DFT results

At the r2SCAN level, LaNi3CuAl (P2/m) shows a states at the Fermi level per eV per atom of its element (La 5d) of 0.81, a states at the Fermi level per eV per atom of its element (La 4f) of 0.060, a states at the Fermi level per eV per atom of its element (Ni 3d) of 0.63, a states at the Fermi level per eV per atom of its element (Cu 3d) of 0.15 and a states at the Fermi level per eV per atom of its element (Al 3p) of 0.46.
According to r2SCAN, ScNi4Ga (Cmmm) has a states at the Fermi level per eV per atom of its element (Sc 3d) of 0.46, a states at the Fermi level per eV per atom of its element (Ni 3d) of 0.51, a states at the Fermi level per eV per atom of its element (Ga 4s) of 0.048 and a states at the Fermi level per eV per atom of its element (Ga 4p) of 0.23.
At the r2SCAN level, L12 NbZn3 (Pm-3m) shows a states at the Fermi level per eV per atom of its element (Nb 4d) of 1.00 and a states at the Fermi level per eV per atom of its element (Zn 3d) of 0.013.
At the r2SCAN level, Zr4AsP2 (Cmcm) shows a states at the Fermi level per eV per atom of its element (Zr 4d) of 0.86, a states at the Fermi level per eV per atom of its element (As 4s) of 0.011, a states at the Fermi level per eV per atom of its element (As 4p) of 0.092 and a states at the Fermi level per eV per atom of its element (P 3p) of 0.10.
According to r2SCAN, ScMgPd14 (P4/mmm) has a states at the Fermi level per eV per atom of its element (Sc 3d) of 0.13 and a states at the Fermi level per eV per atom of its element (Pd 4d) of 1.09.
According to r2SCAN, FeIrPd (P4/nmm) has a states at the Fermi level per eV per atom of its element (Fe 3d) of 0.64, a states at the Fermi level per eV per atom of its element (Ir 5d) of 0.84 and a states at the Fermi level per eV per atom of its element (Pd 4d) of 0.46.
At the r²SCAN+rVV10 level, Cs3LiU2S6 (C2/m) shows a states at the Fermi level per eV per atom of its element (U 6d) of 0.061, a states at the Fermi level per eV per atom of its element (U 5f) of 0.83 and a states at the Fermi level per eV per atom of its element (S 3p) of 0.033.
At the r2SCAN level, SrY4Rh5 (P4/mmm) shows a states at the Fermi level per eV per atom of its element (Sr 4d) of 0.33, a states at the Fermi level per eV per atom of its element (Y 4d) of 0.29 and a states at the Fermi level per eV per atom of its element (Rh 4d) of 0.37.
According to r2SCAN, ZrW6Mo (P4/mmm) has a states at the Fermi level per eV per atom of its element (Zr 4d) of 0.28, a states at the Fermi level per eV per atom of its element (W 5d) of 0.35 and a states at the Fermi level per eV per atom of its element (Mo 4d) of 0.22.
At the r2SCAN level, TaNb2W (P2/m) shows a states at the Fermi level per eV per atom of its element (Ta 5d) of 1.00, a states at the Fermi level per eV per atom of its element (Nb 4d) of 0.95 and a states at the Fermi level per eV per atom of its element (W 5d) of 0.62.
At the r²SCAN+rVV10 level, 1T-rhodium ditelluride (P-3m1) shows a states at the Fermi level per eV per atom of its element (Rh 4d) of 0.36, a states at the Fermi level per eV per atom of its element (Te 5s) of 0.015 and a states at the Fermi level per eV per atom of its element (Te 5p) of 0.57.
According to r2SCAN, Au4InSi (P-1) has a states at the Fermi level per eV per atom of its element (Au 5d) of 0.078, a states at the Fermi level per eV per atom of its element (In 5s) of 0.13, a states at the Fermi level per eV per atom of its element (In 5p) of 0.36 and a states at the Fermi level per eV per atom of its element (Si 3p) of 0.33.
According to r²SCAN+rVV10, CoRuSe2 (P-4m2) has a states at the Fermi level per eV per atom of its element (Co 3d) of 0.46, a states at the Fermi level per eV per atom of its element (Ru 4d) of 0.44 and a states at the Fermi level per eV per atom of its element (Se 4p) of 0.22.
At the r²SCAN+rVV10 level, Ca4ScSe5 (I4/mmm) shows a states at the Fermi level per eV per atom of its element (Ca 3d) of 0.13, a states at the Fermi level per eV per atom of its element (Sc 3d) of 1.42 and a states at the Fermi level per eV per atom of its element (Se 4p) of 0.025.
At the r2SCAN level, La2Au6Ga (P-3m1) shows a states at the Fermi level per eV per atom of its element (La 5d) of 0.68, a states at the Fermi level per eV per atom of its element (La 4f) of 0.096, a states at the Fermi level per eV per atom of its element (Au 5d) of 0.067, a states at the Fermi level per eV per atom of its element (Ga 4s) of 0.11 and a states at the Fermi level per eV per atom of its element (Ga 4p) of 0.44.
According to r²SCAN+rVV10, La6AuTe5 (C2/m) has a states at the Fermi level per eV per atom of its element (La 5d) of 0.72, a states at the Fermi level per eV per atom of its element (La 4f) of 0.12, a states at the Fermi level per eV per atom of its element (Au 5d) of 0.055, a states at the Fermi level per eV per atom of its element (Te 5s) of 0.005 and a states at the Fermi level per eV per atom of its element (Te 5p) of 0.077.
According to r2SCAN, PtCu3Au2 (Cmmm) has a states at the Fermi level per eV per atom of its element (Pt 5d) of 0.34, a states at the Fermi level per eV per atom of its element (Cu 3d) of 0.12 and a states at the Fermi level per eV per atom of its element (Au 5d) of 0.072.
According to r2SCAN, Sr2Cu4AlSi3 (P-4m2) has a states at the Fermi level per eV per atom of its element (Sr 4d) of 0.44, a states at the Fermi level per eV per atom of its element (Cu 3d) of 0.14, a states at the Fermi level per eV per atom of its element (Al 3p) of 0.42 and a states at the Fermi level per eV per atom of its element (Si 3p) of 0.53.
According to r2SCAN, LaZrAs2 (R-3m) has a states at the Fermi level per eV per atom of its element (La 5d) of 0.39, a states at the Fermi level per eV per atom of its element (La 4f) of 0.13, a states at the Fermi level per eV per atom of its element (Zr 4d) of 0.93, a states at the Fermi level per eV per atom of its element (As 4s) of 0.005 and a states at the Fermi level per eV per atom of its element (As 4p) of 0.11.
At the r2SCAN level, Sr2PdAu3Zn4 (P-4m2) shows a states at the Fermi level per eV per atom of its element (Sr 4d) of 0.54, a states at the Fermi level per eV per atom of its element (Pd 4d) of 0.19, a states at the Fermi level per eV per atom of its element (Au 5d) of 0.064 and a states at the Fermi level per eV per atom of its element (Zn 3d) of 0.006.
At the r2SCAN level, Ag5Br5F2 (C2/m) shows a states at the Fermi level per eV per atom of its element (Ag 4d) of 0.34, a states at the Fermi level per eV per atom of its element (Br 4p) of 0.42 and a states at the Fermi level per eV per atom of its element (F 2p) of 0.12.
According to r²SCAN+rVV10, ZrSb (P63/mmc) has a states at the Fermi level per eV per atom of its element (Zr 4d) of 1.17, a states at the Fermi level per eV per atom of its element (Sb 5s) of 0.003 and a states at the Fermi level per eV per atom of its element (Sb 5p) of 0.055.
According to r2SCAN, ScZrFe10 (Pmmm) has a states at the Fermi level per eV per atom of its element (Sc 3d) of 0.33, a states at the Fermi level per eV per atom of its element (Zr 4d) of 0.37 and a states at the Fermi level per eV per atom of its element (Fe 3d) of 0.41.
According to r2SCAN, MgHf3Ni8 (R3m) has a states at the Fermi level per eV per atom of its element (Hf 5d) of 0.42 and a states at the Fermi level per eV per atom of its element (Ni 3d) of 0.47.